First-principles data

WIr5 [Cmmm] by DFT-PBEsol -> calculated bandgap 0.0 eV
TaNb2Mo3 [Cmmm] by PET-OMat-S (machine-learned potential) -> volume 17 Å³/atom